Simulation summary

At the optB88-vdW//rev-vdW-DF2 level, the dissociation of adsorbed SiN into adsorbed N and adsorbed Si on the Si-terminated Mo₃Si(110) surface (remark: the same calculation in rev-vdW-DF2 missed its lab check) shows an activation energy from the adsorbed reactant of 0.83 eV. According to r²SCAN, Zn incorporated on the Ga sublattice next to interstitial H in wurtzite gallium nitride (P6₃mc) (charge 0) (remark: such values missed their lab check, which had only other elements) has an initial-state E_B(defective) − E_B(pristine) for Ga 2p, averaged over 3 atoms 3.0 Å from the defect center of 0.12 eV, an initial-state E_B(defective) − E_B(pristine) for Ga 2p, averaged over 3 atoms 3.2 Å from the defect center of -0.11 eV and an initial-state E_B(defective) − E_B(pristine) for Ga 2p, averaged over 3 atoms 3.5 Å from the defect center of 0.01 eV. According to r2SCAN+rVV10 on rescaled rev-vdW-DF2 geometries, Nb in place of one Si atom in the top plane of the Si-terminated NiSi2(111) surface (Nb relaxes off the site) (remark: the same calculation in rev-vdW-DF2 missed its lab check on pure metals) has a formation energy of substitutional Nb on the Si site (referenced to the elemental solids) of 0.79 eV and a segregation energy relative to the equivalent site 4.6 Å below the surface (negative if this site is favored) of -0.07 eV. At the r2SCAN+rVV10 level, the reaction AlMe* → Al* + Me* (further dissociation; following AlMe3 → AlMe2* + Me* and then AlMe2* → AlMe* + Me*; the grafted Al is bonded to four Mo of the surface) on clean molybdenum (110) surface (1.12 nm² cell) (remark: not checked against measurements) shows an E_rxn to the product, at the best site located of -0.11 eV. At the transition-state theory on rev-vdW-DF2//r2SCAN+rVV10 level, the reaction Hf(NMe2)4 → C8H23HfN4* + H* (by C-H scission; Hf(NMe2)4 = tetrakis(dimethylamido)hafnium) at a full inhibitor layer of trimethoxy(propyl)silane (bound by Si(nPr)(OMe)3 → SiC5H13O2* + CH3O*; 1.3 per nm²) on bare C54 TiSi₂(001) surface (1.57 nm² cell, gas at 10 Pa) (remark: not checked against measurements; an unconfirmed saddle; assumes that the H is carried off; the slab has a lower form; with estimated vibrations) shows a log10 of the site-normalised net rate (s⁻¹) at 150 °C, parallel reactions not considered of -10.8, a log10 of the site-normalised net rate (s⁻¹) at 250 °C, parallel reactions not considered of -10.1 and a log10 of the site-normalised net rate (s⁻¹) at 350 °C, parallel reactions not considered of -9.6. According to rev-vdW-DF2 on r2SCAN+rVV10 geometries, the reaction Si-N + H2O → Si-OH + H-N of one molecule with one Si-N bond in amorphous SiCN:H with a hydrogen content of 39 at.% (simulation cell Si₃₆N₂₂C₂₈H₅₄) (at one 1.72 Å bond picked as typical, with the attacked Si bonded to 3 N and 1 C, and the leaving N to 1 H and 2 Si at angles of 118° and 128° to the bond) (remark: the same calculation in r2SCAN+rVV10 missed its lab check on reaction energies; the glass is a bond-switching model) has a ΔE_rxn (vs. free molecule + empty glass, negative = favourable) of 0.51 eV. At the r²SCAN level, an O atom (bonded to 1 Ga and 3 Zn; 3.62 Å from the defect) at an O vacancy (charge 0; the missing O was bonded to 3 In and 1 Zn; nearest metals Zn at 1.7 Å, In at 1.8 Å, In at 2.6 Å, In at 3.1 Å and In at 3.3 Å) in amorphous InGaZnO₄ quenched at 3 K/ps (remark: such values missed their lab check; a learned potential made the glass; the sign means little, as η is near 1) shows a ¹⁷O NMR quadrupolar coupling parameter C_Q of 2.76 MHz and a η (EFG) of 0.96. At the transition-state theory on ωB97M-V//r2SCAN+rVV10 with a CCSD(T) cluster correction level, the reaction O-H* + SiH4 → O-SiH3* + H2 (first ligand exchange) on amorphous SiO2 with 4.1 OH per nm² (1.45 nm² cell) (remark: r2SCAN+rVV10 missed its lab check on barriers; one patch of a glass that a learned potential made) shows a log10 of the rate constant in s⁻¹ from the adsorbed state at 300 °C of -4.1 and a log10 of the rate constant in s⁻¹ from the adsorbed state at 400 °C of -1.9. According to PBE0-D3(BJ), gaseous GeH2F2 has a central-atom-to-ligand Ge-H distance of 1.518 Å, a central-atom-to-ligand Ge-F distance of 1.720 Å, an intrinsic atomic orbital (IAO) charge of the central Ge atom of 1.31 e and a QTAIM charge on the central Ge of 2.05 e. According to HSE06, interstitial Zr in CuAu-I ordered In₀.₅Ga₀.₅As (P-4m2) (an ordered alloy, in the lowest form on its migration path) (remark: not checked against measurements) has a ΔV_rel (q = +2, E_F = E_V) of 35.0 Å3 and a relaxation volume ΔV_rel of the +2 charge state, Fermi energy at the conduction band edge of 68.2 Å3. According to CCSD(T)//ωB97X-D3(BJ), gas-phase SiH₃SiH fragmentation yielding SiH and SiH₃ (remark: not checked against measurements) has a bond dissociation energy (BDE) at 0 K of 2.62 eV. According to DD-PBE0 on HSE06 geometries, P incorporated on the Al sublattice in wurtzite aluminum nitride (P6₃mc) (charge -1, spin 1/2, about Cs symmetry, nucleus: N with 3 Al at 1.82 to 1.83 Å, 2.52 Å from the atom with the most spin) (remark: this charge is never the stable one) has a ¹⁴N isotropic hyperfine coupling constant of 50.0 MHz, a nitrogen-14 anisotropic hyperfine parameter (A∥ − a)/2 of 7.88 MHz, a ¹⁴N nuclear quadrupole coupling constant of 0.64 MHz and an atomic spin population (Voronoi partitioning) of 0.168 electrons. According to rev-vdW-DF2, the reaction RuCp2* → Ru(Cp)* + (Cp)* on Ru(10-15) precovered with 1.8 (Cp) per nm² (1.69 nm² cell) (remark: the barrier may be too high, as the path starts above the reactants' lowest state) has a TS Ru···C distance (bond cleavage) of 2.83 Å, a modulus of the imaginary harmonic frequency of the transition structure on a rigid slab of 71 cm-1, a net QTAIM charge on the adsorbate in the transition state of -0.78 e and a change in forward activation energy on including zero-point energy of -0.08 eV. According to HSE06-D3(BJ)//r2SCAN+rVV10, the reaction Ga(CH3)* + F* + CH4(g) → Ga(CH3)2* + HF(g) at a top Ga atom (originally bonded to 6 F) on GaF3(01-12) at its sixfold site (2.01 nm² cell) (remark: not checked against measurements; a state may be metastable) has a ligand uptake energy (negative = exothermic) of 1.64 eV. According to CCSD(T)//ωB97X-D3(BJ), gaseous LaMe3 (name: trimethyllanthanum) (remark: not checked against measurements) has a VIE of 8.17 eV, an AIE of 7.30 eV, a vertical EA of 0.70 eV, an electron affinity E(optimized neutral) − E(optimized anion) of 0.75 eV and a vertical detachment energy of the anion of 0.81 eV. At the r²SCAN level, C at the Σ5 (001) twist grain boundary in fcc Ir (one solute atom per 0.74 nm²) (remark: not checked against measurements) shows an energy change on moving the solute from an interstitial site in bulk Ir to its most stable site on either fracture surface of -3.02 eV. According to CCSD(T)//PBE0-D3(BJ), the gas-phase reaction NbF5 → NbF4 + F (remark: not checked against measurements) has a bond dissociation enthalpy at 298 K of 511.8 kJ mol⁻¹. At the transition-state theory on optB88-vdW//r2SCAN+rVV10 level, the reaction [C11H19O2]* + MoCl5 → Cl* + [C11H19O2]MoCl4 at a full inhibitor layer of 2,2,6,6-tetramethyl-3,5-heptanedione (enol) (bound by Hthd + NH2* → C11H19O2* + NH3; 1.7 per nm²), less one molecule per cell, on a-Si₃N₄ surface bearing 4.3 NH₂ groups and 4.3 NH groups per nm² (1.16 nm² cell, gas at 10 Pa) (remark: not checked against measurements; a higher saddle may lie on the way; from a constrained structure, not a true saddle; its edge-sharing tetrahedra may be unusually reactive; one patch of a glass that a learned potential made; the adsorbed precursor is ionized, so this holds only at about one per cell; the reference layer relaxed to a lower form; the slab has a lower form; with estimated vibrations) shows a log10(k/s⁻¹) from the adsorbed state at 400 °C of -15.8. According to r2SCAN+rVV10, a free-standing (010) slab of monoclinic (P21/c) Hf₀.₅Zr₀.₅O₂ with 12 cation layers (Hf and Zr in alternate planes, bare) (remark: not checked against measurements) has a mean cation–O bond length for 2-coordinate O on the higher-vacuum-level side of 1.98 Å, a mean QTAIM charge of O coordinated by 2 cations at the surface with the higher vacuum level of -1.24 e, a mean cation–O bond length for 4-coordinate O on the higher-vacuum-level side of 2.23 Å and a mean QTAIM charge of O coordinated by 4 cations at the surface with the higher vacuum level of -1.37 e. According to r2SCAN+rVV10, yttrium- and scandium-doped Pca2_1 Hf₀.₅Zr₀.₅O₂ with the two dopants on 3.12% and 3.12% of the cation sites respectively and 1.56% of the O sites vacant for charge compensation (stress-free, one quasi-random Hf15Zr15YScO63 cell) (remark: not checked against measurements) has a VRH bulk modulus of 217 GPa and a G_VRH of 107 GPa. At the optB88-vdW//rev-vdW-DF2 level, CCHCCHC_ads on cobalt (0001) (remark: the same calculation in rev-vdW-DF2 missed its lab check) shows an E_f (vs. CH₄(g), H₂(g)) of 6.30 eV. At the HSE06 ΔSCF on r2SCAN+rVV10 geometries level, a Cl atom (in C3H7Cl2Si; bonded to Si; one of 2 alike) of reacted Si(nPr)Cl3 (split into C3H7Cl2Si (on O) and Cl (on Hf)) on a-HfO₂ (6.7 OH/nm²) (coverage 0.84 per nm²) (remark: its lab check passed, but had no case like this; one small patch, and a learned potential made the glass; other products may be lower) shows a Cl 2p3/2 BE (vs. E_vac of the adsorbate-free surface, one-point calibration to experiment) of 204.64 eV. At the scalar-relativistic r2SCAN level, an isolated neutral Ru–Cd atom pair (lowest electronic state found, spin-unrestricted) (remark: spin-contaminated, so the true ground state's may differ) shows a 2M_S at R = 1.2 Å of 0.00. At the r²SCAN level, a Si dangling bond (backed by one Ge, one O and one Si) near the interface of SiO2 on Si0.5Ge0.5(001) strained to Si (0.7 Å into the Si0.5Ge0.5 from interface 2, total charge +1, reaction: among the atoms of Si-H + H in a bond of the channel, a step that breaks Si-H and Si-H and forms Si-Si and H-H) (remark: one path at one site in one model; the same calculation in HSE06 missed its lab check) shows a reaction energy ΔE_r (E_FS − E_IS) of 0.42 eV.